First-principles data

- LiNbOS in C2/m: MACE-MPA-0+D3(BJ) (machine-learned potential) (remark: doubtful: the cell and its end members may not have kept one structure) mixing energy relative to LiNbO2 and LiNbS2 in the P63/mmc structure 144.1 meV atom⁻¹